Relaxed structures from a DFT study of Si on Hf's site next to Ti on Hf's site in HfO2 (P21/c)

They can include metastable forms, forms that only their symmetry keeps from distorting, and reference structures, such as a clean host or a free molecule. Many lattices were held, and may come from another functional. Learned potentials proposed many of the starting structures, and made any amorphous part.

A supercell with the defect (46 Hf, 96 O, 1 Si and 1 Ti atoms, charge +1, net moment 1 μB), relaxed in HSE06:
144
Lattice="-4.2489 10.3633 -5.2169 4.2489 10.3633 5.2169 11.0918 -5.1816 -5.2374" pbc="T T T"
O 7.106 4.684 -9.987
Si 7.996 5.567 -8.738
O 6.438 6.432 -8.127
O 6.589 3.743 -7.651
O 6.624 9.014 -7.712
O 8.508 0.912 -7.09
O 8.508 6.042 -7.133
O 3.419 6.108 -7.07
O 8.508 11.268 -7.04
Hf 5.114 4.934 -6.769
Hf 5.08 10.157 -6.747
Hf 7.309 2.358 -6.303
Hf 2.197 7.551 -6.31
Hf 7.329 7.57 -6.343
O 9.008 -1.688 -6.02
O 3.898 3.492 -5.999
O 9.018 3.477 -6.013
O -1.288 8.61 -6.046
O 3.88 8.683 -5.999
O 9.032 8.658 -6.043
O 10.675 -3.785 -5.551
O 10.858 1.258 -5.352
O 10.857 6.447 -5.363
O 5.761 6.459 -5.422
O 5.745 1.254 -5.347
O 0.604 6.456 -5.338
O 0.605 11.618 -5.332
O 5.782 11.639 -5.343
O 6.212 3.929 -5.078
O 1.035 9.109 -5.11
O 6.217 9.11 -5.111
O 8.082 6.86 -4.488
O 8.068 1.693 -4.424
O 2.943 6.877 -4.442
O -2.323 11.998 -4.366
O 2.937 12.068 -4.43
O 8.1 12.097 -4.408
Hf 4.649 7.994 -4.151
Hf 9.764 7.998 -4.161
Hf 9.778 -2.382 -4.144
Hf 4.65 2.809 -4.134
Hf 9.766 2.798 -4.137
Hf -0.528 8.027 -4.146
Hf -0.499 13.151 -4.109
Hf 4.649 13.178 -4.141
Hf 9.785 13.219 -4.094
Hf 6.875 0.206 -3.696
Hf 11.982 0.219 -3.708
Hf 1.744 5.412 -3.699
Hf 6.885 5.4 -3.713
Hf 11.987 5.403 -3.715
Hf 1.75 10.583 -3.705
Hf 6.882 10.59 -3.703
Hf 11.992 10.603 -3.732
Hf 6.882 15.779 -3.702
O 8.58 -0.891 -3.397
O 3.439 4.274 -3.382
O 8.588 4.288 -3.401
O 3.442 9.463 -3.399
O 8.569 9.461 -3.413
O -1.784 9.578 -3.416
O 3.464 14.666 -3.384
O 8.557 14.654 -3.388
O 5.31 6.503 -2.764
O 10.416 6.511 -2.753
O 10.418 11.644 -2.777
O 5.297 1.317 -2.725
O 10.44 1.333 -2.727
O 0.181 6.534 -2.743
O 0.177 11.689 -2.73
O 5.31 11.697 -2.744
O 5.309 16.869 -2.726
O 5.776 -1.342 -2.498
O 0.653 3.833 -2.495
O 5.768 3.841 -2.485
O 10.92 3.847 -2.495
O 0.593 9.035 -2.509
O 5.768 9.031 -2.491
O 10.907 9.022 -2.521
O 0.665 14.194 -2.507
O 5.784 14.214 -2.492
O 12.723 6.058 -1.86
O 2.509 0.881 -1.816
O 7.621 0.889 -1.821
O 2.488 6.049 -1.816
O 7.629 6.073 -1.842
O 2.489 11.239 -1.822
O 7.63 11.245 -1.831
O 2.495 16.458 -1.819
Hf 4.203 -0.224 -1.539
Hf 4.196 4.945 -1.532
Hf -0.898 4.97 -1.53
Hf 9.337 4.965 -1.537
Hf -0.879 10.134 -1.499
Hf 4.205 10.137 -1.524
Hf 9.34 10.138 -1.545
Hf 4.253 15.315 -1.523
Hf -0.867 15.379 -1.534
Hf 1.316 2.363 -1.108
Hf 6.432 2.368 -1.087
Hf 11.595 2.396 -1.071
Hf 6.442 7.549 -1.099
Hf 1.326 7.554 -1.081
Hf 11.557 7.56 -1.105
Hf 1.329 12.741 -1.097
Hf 6.451 12.729 -1.097
Ti 1.487 17.798 -1.146
O 3.003 3.44 -0.752
O 8.137 3.487 -0.784
O 13.368 3.496 -0.75
O 3.034 8.644 -0.788
O 8.141 8.656 -0.797
O 3.027 13.853 -0.802
O -0.138 16.98 -0.182
O 4.88 6.424 -0.147
O 9.993 6.443 -0.132
O 4.878 11.621 -0.144
O 0.238 3.929 0.127
O 5.31 3.902 0.12
O 10.474 3.93 0.109
O 0.245 9.104 0.122
O 10.461 9.102 0.099
O 5.346 14.297 0.104
O 0.218 14.357 0.101
O 5.337 9.093 0.158
O 2.06 17.286 0.712
O 2.078 6.882 0.794
O 7.19 6.872 0.779
O 12.311 6.893 0.771
O 2.067 12.09 0.786
O 7.191 12.055 0.778
Hf 3.793 7.966 1.114
Hf 8.898 7.98 1.065
Hf 3.782 13.172 1.067
Hf 5.995 5.373 1.474
Hf 6.026 10.573 1.515
O 2.592 4.288 1.837
O 2.632 9.489 1.809
O 7.715 9.467 1.816
O 2.61 14.683 1.798
O 4.47 6.456 2.45
O 4.469 11.672 2.443
O 4.915 8.922 2.882
Hf 3.355 10.166 3.664
